Calculated properties

| compound | space group | theory | result |
|---|---|---|---|
| Co₂Ga₃Y₃ | #63 | DFT (r2SCAN) | nearest neighbours (Co–Ga) 2.44 Å; nearest neighbours (Y–Co) 2.95 Å; nearest neighbours (Y–Ga) 2.96 Å |
| C6H3ClN2O5 | P21 | r²SCAN+rVV10 | formation energy -0.21 eV per atom |
| C5H9NOS | P21/c | r²SCAN+rVV10 | electron mass (at 6° from c) 1.6 m_e; electron mass (at 6° from the normal to the bc plane) 4.7 m_e; electron mass (along b) 16 m_e |
| Sn₃SrTe₄ | #123 | r²SCAN+rVV10 | formation energy -0.69 eV per atom |
| Co₆MnP₄ | #187 | DFT (r2SCAN) | shear modulus 103 GPa; Young's modulus 268 GPa; Poisson ratio 0.29; density 7.30 g/cm³; hydrostatic bulk modulus 217 GPa; universal anisotropy index 0.08 |
| NiTa₂Te₇ | #12 | r²SCAN+rVV10 | computed band gap with spin-orbit coupling 0.00 eV |
| FeMgNpO₆ | #163 | r²SCAN+U | energy above hull 176 meV/atom; density 6.66 g/cm³ |
| Ga₃I₄Rb | #65 | r²SCAN+rVV10 | mean Bader basin volume (Rb) 28.0 Å³; mean Bader basin volume (Ga) 25.9 Å³; mean Bader basin volume (I) 49.8 Å³ |